crystal; space group; system; functional; calculated energy band gap [eV]
Ta₄Pt₄Si₃Ge; Pm, No. 6; -; optPBE-vdW; 0.00
CdSbI; P2₁/m, No. 11; atomically thin sheet, layer count 1; HSE06+D3(BJ); 1.01
(101̄0) Hf₂ZnC surface; P6₃/mmc, No. 194; slab thickness = 11.2 Å; HSE06; 0.00
Pt₄S₃Se₅; Pm, No. 6; atomically thin sheet, 2 layers thick; HSE12s; 1.18